Calculated properties

Crystal	Space group	Case	Method	Result
TiAgCu2	I-4m2, no. 119	cell parameters taken from TiAgAl2	PBEsol	intraband plasma frequency ωp (E ∥ c) 1.864 eV; directionally averaged resistivity–mean free path product 12.91 10⁻¹⁶ Ω m²; ρλ figure of merit for basal-plane transport 10.01 10⁻¹⁶ Ω m²; ρλ along the c-axis 30.69 10⁻¹⁶ Ω m²
V2CN	P-6m2, no. 187	-	PBEsol	intraband plasma frequency ωp (E ∥ c) 7.230 eV; directionally averaged resistivity–mean free path product 7.940 10⁻¹⁶ Ω m²; ρλ figure of merit for basal-plane transport 14.59 10⁻¹⁶ Ω m²; ρλ along the c-axis 4.153 10⁻¹⁶ Ω m²; VRH Poisson's ratio 0.327; aggregate compressional wave velocity VP 8.859 km s⁻¹